crystal & space group & theory & formation energy [eV/atom] \\
\hline
Sc5GaN6 & P2/m & PBEsol & -1.75 \\